Simulation summary

| formula | method | remark | solute segregation energy from the preferred site in bulk iridium (negative for binding) [eV] |
|---|---|---|---|
| grain-boundary diffusion of N in the fcc Ir Σ5 (001) twist boundary | r²SCAN | this method missed its lab check | -1.57 |